Q: What does PBE give for cubic lanthanum pyrosilicate (No. 227) (-0.8% [001] uniaxial strain)?
A: The E_strained − E_unstrained is 0.482 meV/atom and the tension-positive uniaxial stress is -1.692 GPa.

Q: What does rigid-ion Morse (force field) give for cubic manganese(II) chromite (No. 216) (+2% equibiaxial strain in (001), other strain components zero)?
A: The E_strained − E_unstrained is 9.458 meV/atom and the average of the two in-plane principal stresses (tension taken as positive) is 6.602 GPa.